r²SCAN+SOC predicts that Mg4IrPtAl2 (P-6m2) has a volume per atom of 17.5 Å³ per atom.